Task: estimate the r²SCAN result for substitutional Ni on the Al sublattice at the Σ5 (310)/[001] STGB in θ-CuAl₂ (1 solute atom per 0.91 nm²) (remark: not checked against measurements).
Answer: segregation energy at the most stable site, relative to a substitutional site in bulk CuAl₂ (negative = favorable segregation) -0.95 eV

Q: What does HSE06 band edges on the r2SCAN+rVV10 line-up give for a shorted capacitor of wurtzite Al0.67Sc0.33N (0001) on Pt(111) and under Hf-ended HfN(111) (8 cation planes thick, ordered alloy with zigzag chains of the rarer cation, fcc Pt and rock-salt HfN strained to fit the film, abrupt single-domain model, polarized toward the top interface) (remark: this method missed its lab check)?
A: The electron Schottky barrier height with polarization pointing away from the interface is 1.99 eV, the φ_Bn at the interface where P points from the film into the electrode is 0.67 eV, the E_F − E_V at the interface that the polarisation points away from is 1.90 eV and the φ_Bp at the interface where P points from the film into the electrode is 3.22 eV.

Q: What does rev-vdW-DF2 give for the band of the umbrella of CH3 bonded to O (one mode per cell) at the reacting site before the step OMe* → H2C=O* + H* (earlier: OMe is adsorbed alone) on clean Ru(0001) (lateral cell size 1.0 nm²) (remark: such values missed their lab check in r2SCAN+rVV10)?
A: The band position (harmonic approximation) is 1396 1/cm.

Task: estimate the HISS result for interstitial H in the HfO₂/Ge(001) interface region (1.2 Å into the Ge from interface 2, the lower (001) face of Ge against HfO2, bonded to 1 O at charge +1, bonded to 1 O at charge -1, Fermi level at the VBM of Ge, against H2 molecules) (remark: one site in one model; its depth differs with its charge; not checked against measurements).
Answer: defect formation energy in charge state +1 -0.39 eV

Q: What does HSE06 ΔSCF on r2SCAN geometries give for amorphous indium gallium zinc oxide with an atomic ratio of In:Ga:Zn = 5:1:6 (pristine, quenched model 5) (remark: such values missed their lab check; a learned potential made the glass)?
A: The change in the average core-level separation E_b(O 1s) − E_b(In 3d) compared with the In₂O₃ crystal is 0.00 eV, the change in mean [BE(O 1s) − BE(Ga 2p)] vs. crystalline β-Ga₂O₃ is -0.55 eV and the change in the average core-level separation E_b(O 1s) − E_b(Zn 2p) compared with the ZnO crystal is -0.55 eV.

Q: What does HSE06 on r2SCAN geometries give for an O atom (bonded to 1 In, 1 Ga and 1 Zn; 2.63 Å from the defect) at an O vacancy with one H 4.1 Å away (charge -1; as H on metal; the missing O was bonded to 2 Ga and 1 Zn; the metals nearest to the vacant site are In at 2.0 Å, In at 2.1 Å, In at 2.4 Å, Ga at 2.8 Å and Ga at 3.5 Å) in amorphous InGaZnO4 (remark: such values missed their lab check; a learned potential made the glass; it may ionize in a larger cell; metals trap two of the electrons, and in HSE06 such forms are almost never as stable as charge +1)?
A: The NQCC C_Q for ¹⁷O is 5.98 MHz.

Task: estimate the r2SCAN+rVV10 result for Mo(CO)6 adsorbed on fluorinated rutile SnO2(110), with 4.7 terminal F and 4.7 bridging F per nm² (coverage 0.78 per nm², intact) (remark: not checked against measurements; the gap nearly closes, so it's sensitive to the cell and method; depends on the slab's thickness).
Answer: E_ads (negative for stable adsorption) -0.76 eV

Q: What does rev-vdW-DF2 on r2SCAN+rVV10 geometries give for the reaction B-O + H2 → B-H + H-O of one molecule with one B-O bond in borosilicate glass with four B to 15 Si (modelled as Si30B8O72) (at one 1.37 Å bond picked as typical, with the attacked B bonded to 3 O, and the leaving O to 1 B and 1 Si at an angle of 118° to the bond) (remark: barely checked against measurements; the glass is a bond-switching model; probably about 0.2 eV too low, to judge by coupled cluster on molecules; the attacked bond doesn't fully break)?
A: The saddle-point energy (isolated molecule + pristine glass taken as zero) is 2.05 eV and the activation barrier ΔE‡ referenced to the molecule's most stable precursor state at the bond is 1.49 eV.